Computed values

With r2SCAN, we obtain for the (10-10) surface of Ni2AgIn2 in P-3m1 (11.2 Å film) a computed energy band gap of 0.0 eV.
Calculations on the (010) surface of Ca4PBr5 in C2/m (4.2 Å film) with HSE06 yield a γ<sub>surf</sub> of 0.4 J/m^2.
With optB88-vdW, we obtain for the (101) surface of TaMoN in P4/nmm (5.7 Å film) a work function of 4.3 eV.
Calculations on the point defect V<sub>N</sub> (q = 0) (site 1 of 8) in ordered YSc<sub>0.75</sub>In<sub>0.25</sub>N<sub>2</sub> in R3m, no. 160 (48-atom cell, from the pure elements) with HSE06 (remark: doubtful: it includes the strain energy of another functional's geometry) yield a formation energy E<sub>f</sub> of 2.4 eV.